- La3Pt7Ag2 in C2/m, Au substituting for Ag, 1 in 6: r²SCAN electronic density of states near the Fermi level (within about 0.4 eV) 0.529 states/eV per atom
- Ba2MgZn3Ga4 in C222, Co substituting for Zn (5-fold site), 1 in 9: HSE06 substitution energy 1.5 eV
- Au3Ag2In in P-6m2, (11-20) surface, 8.9 Å film: r²SCAN surface energy per unit area 0.7 J/m^2
- 1T-HfS2, Cr atom occupying a Hf lattice site, 1 in 9: rVV10 (remark: doubtful: the moment doesn't fit the electron count, so bands are partly filled on this k-mesh) total magnetic moment per cell 2.559 μB, highest spin magnetic moment among all atomic sites 2.606 μB
- tetragonal MgBeSe2 in I-42d, (110) slab, 8.0 Å film: HSE06 valence band maximum below the vacuum level 6.7 eV
- cubic Ag4SnBi in F-43m, neutral Ag vacancy, 24-atom cell, from the pure elements: LDA (remark: doubtful: it includes the strain energy of another functional's geometry) defect formation energy 0.9 eV
- monoclinic SrB2S4 in Cc, N atom occupying a S lattice site (site 2 of 4), 1 in 24: PBEsol (remark: doubtful: the result may have an error that comes from the set-up or the analysis) highest spin magnetic moment among all atomic sites 0.260 μB
- Ta4Nb in I4/m: r²SCAN average volume per atom 18 Å³/atom
- monoclinic Ba2ZnNAs in P2_1/m, Cu atom occupying a Zn lattice site, 1 in 8: r²SCAN+D3(BJ) (remark: doubtful: it includes the strain energy of another functional's geometry) substitution energy 1.1 eV
- rhombohedral NaCrSe2 in R3m: LDA effective mass of electrons 0.32 mₑ
- cubic ScVF6 in Fm-3m, neutral vanadium vacancy, 32-atom cell, from the pure elements: PBEsol defect formation energy 8.8 eV
- orthorhombic ordered PbSe0.4Te0.6 in Immm, (100) slab, 4.4 Å film: r²SCAN+rVV10 (remark: doubtful: the cells may differ in a second way, such as a distortion that only some of them made, so their differences needn't come from the stated change) electron affinity χ 3.4 eV